First-principles data

| compound | space group | method | result |
|---|---|---|---|
| Ti9Mg3O20 | P1 | r2SCAN+U | electron band mass 8.20 m₀ |
| UNa3F8 | I4/mmm | r2SCAN+U | number of electrons in occupied 6d states per U atom 1.3; occupied U 6d band centre relative to the VBM -4.78 eV; number of electrons in occupied 5f states per U atom 2.3; occupied U 5f band centre relative to the VBM -2.33 eV; number of electrons in occupied 2p states per F atom 5.5; occupied F 2p band centre relative to the VBM -3.46 eV |